RbK2AgF6 (P21/c) by r²SCAN → magnetic moment at the Ag site 0.96 μB
monoclinic Hf2Co2Zn3 (C2/m) by r²SCAN → mean Hf Bader volume 14.6 Å3, mean Co Bader volume 15.5 Å3, mean Zn Bader volume 15.1 Å3